DFT results

thiospinel CuTi2S4(111) surface (#227), Ti-terminated, with Cu beneath and, on the other side, Cu-terminated, with 4 S beneath by r2SCAN meta-GGA => average surface formation energy 0.85 J/m², average isotropic surface stress (positive = tensile) -1.0 N/m